crystal & space group & system & functional & remark & result \\
\hline
MnAu$_{2}$Zn & #225 & (110) surface, t$_{film}$ = 8.9 Å & PBEsol & - & E$_{vac}$ − E$_{F}$ 4.65 eV \\
Sr2Ga2Ge & C2/m & (010) surface, 8.4 Å film & PBEsol & - & surface energy σ 0.79 J m⁻² \\
YCuO3 & Pnma & neutral O interstitial, 40-atom cell & DD-RSH-CAM & doubtful: the cells may be in different spin or electronic states, so their differences needn't come from the stated change & calculated largest gap near E$_{F}$ 0.997 eV; calculated E$_{LUMO}$ − E$_{HOMO}$ 0.997 eV; maximum site-projected spin moment 1.283 μ_B \\
CdGaSbS & #160 & mercury incorporated on the gallium sublattice, site fraction 1/7 & vdW-DF3-opt2 & - & calculated E$_{LUMO}$ − E$_{HOMO}$ 0.000 eV \\